First-principles data

* monoclinic Sn3Ge3N8 in Pm, neutral tin-on-germanium antisite defect (site 3 of 3), calculated in a cell of 28 atoms: PBEsol calculated width of the largest electronic gap close to EF 0.685 eV, calculated electronic gap between occupied and empty levels 0.685 eV
* (100)-oriented monoclinic TaNb surface in P2_1/m, 11.2 Å thick: vdW-DF-C09 work function Φ 3.56 eV